## orthorhombic AuIn4Na2Pd (space group Amm2, orthorhombic)
r2SCAN results
resistivity times mean free path along worst axis: 22.6 ×10⁻¹⁶ Ω m²

## monoclinic RaS4SiSr (space group P2_1/m, monoclinic)
r2SCAN+rVV10 results
electrons per atom (filled shells, Si 3p): 2.3
electrons per atom (filled shells, S 3p): 5.1
band centre from the valence band top (filled shells, S 3p): -1.70 eV

## cubic BaCoH6K (space group F-43m, cubic)
r2SCAN results
energy of formation: -0.47 eV per atom

## orthorhombic Au5MgZn6 (space group Immm, orthorhombic)
r2SCAN results
unscreened plasma energy of free electrons: 7.13 eV
least unscreened plasma energy over polarisations: 6.99 eV
lowest plasmon: 11.22 eV
plasmonic quality −ε1/ε2 at 633 nm: 1.1
sunlight absorbed by an opaque piece: 20 %
daylight through a 10 nm film: 23 %

## trigonal Ba3CaSr8 (space group P-31m, trigonal)
r2SCAN results
electrons per atom (filled shells, Ba 5p): 6.0
band centre from the Fermi level (filled shells, Ba 5p): -14.62 eV

## Ca3Bi2Sb (space group P63/mcm)
r2SCAN+rVV10 results
elastic constant (C11): 60.2 GPa
elastic constant (C12): 33.4 GPa
elastic constant (C13): 19.6 GPa
elastic constant (C33): 87.4 GPa
elastic constant (C44): 22.4 GPa

## orthorhombic LaNi4Si (space group Cmmm, orthorhombic)
r2SCAN results
reflectance (450 nm): 51 %
reflectance (550 nm): 58 %
reflectance (633 nm): 60 %
reflectance (650 nm): 62 %

## tetragonal GaMnTi2 (space group P4/mmm, tetragonal)
r2SCAN results
log moment slope with log volume: 0.91
hydrostatic bulk modulus: 103 GPa

## orthorhombic Al2CoO8Te (space group Cmmm, orthorhombic)
r2SCAN+U shifted to the HSE06 gap results
refractive index at 589 nm (along a): 3.40
refractive index at 589 nm (along b): 2.17
refractive index at 589 nm (along c): 2.33

## tetragonal InIr5Sc4 (space group P4/mmm, tetragonal), iridium-193 Mössbauer spectra
r2SCAN results
mean isomer shift against Ir metal: 0.53 mm/s

## Ba5Ga2Al3Ge (space group P-6m2)
r2SCAN results
absorption of a small sphere in water (400 to 700 nm): 14 μm²/μm³
absorption of a small sphere in water (700 to 1350 nm): 4.4 μm²/μm³

## C4H6NiS6 (space group P21/c)
r2SCAN+rVV10 results
nearest neighbours (C–H): 1.09 Å
nearest neighbours (C–C): 1.49 Å
nearest neighbours (C–S): 1.67 Å
nearest neighbours (S–S): 2.04 Å
nearest neighbours (Ni–S): 2.14 Å

## monoclinic CePb2Rb3Se6 (space group C2/m, monoclinic)
r2SCAN+rVV10 results
states at Fermi level with spin-orbit coupling: 0.56 per eV per atom

## tetragonal AuGe2SrZn (space group I-4m2, tetragonal)
r2SCAN results
states at Fermi level with spin-orbit coupling: 0.23 per eV per atom

## rhombohedral CoCuO3 (space group R-3, rhombohedral)
r2SCAN+U results
mean Bader charge (Cu): 1.41 e
mean Bader charge (Co): 1.57 e
mean Bader charge (O): -0.99 e

## tetragonal AgAlY4 (space group P4/mmm, tetragonal)
r2SCAN results
states at the Fermi level: 0.63 per eV per atom